Computed values

[GGA-PBEsol] RbK2Bi in Fm-3m, neutral Rb vacancy defect, 32-atom supercell, elemental reference states (remark: doubtful): formation energy E_f = 0.6 eV
[r²SCAN] TaMo in C2/m, (100) surface, slab thickness = 4.0 Å: D(E) averaged from about 0.2 eV below to about 0.2 eV above EF = 1.137 states/eV per atom
[SOGGA] AgAl7 in R-3m: D(E) averaged from about 0.2 eV below to about 0.2 eV above EF = 0.380 states/eV per atom
[DD-RSH-CAM] Y2LuScO6 in P-6m2: calculated maximum bandgap in the neighbourhood of the Fermi energy = 6.574 eV, calculated energy separation between the highest filled and lowest empty states = 6.574 eV